According to DFT (LDA), rutile TiO2 with 2 W for Ti and 1 Ti vacancy in 8 formula units (lowest arrangement found, stress-free, space group C2/m, the ideal rutile cell's axes a ≤ b, single domain at 0 K and fixed strain) (remark: the same calculation in r2SCAN+rVV10 missed its lab check; undoped rutile TiO2 comes out much too soft) has a permittivity between fields of ±1 MV/cm (along b) of 94.8, a polarization induced by 1 MV/cm (along b) of 8.30 μC/cm² and an energy density stored at 1 MV/cm (along b) of 4.18 J/cm³. At the DFT (LDA) level, (In, Li) co-doped anatase TiO2 (1 In_Ti + 1 Li_i in 8 f.u.) (clamped single-domain crystal at 0 K, lowest-energy atomic arrangement found, optimized at zero stress, space group Cm, referred to ideal anatase axes a ≤ b) (remark: the same calculation in r2SCAN+rVV10 missed its lab check) shows a permittivity between fields of ±1 MV/cm (along b) of 78.5, a polarization induced by 1 MV/cm (along b) of 6.86 μC/cm² and an energy density stored at 1 MV/cm (along b) of 3.18 J/cm³.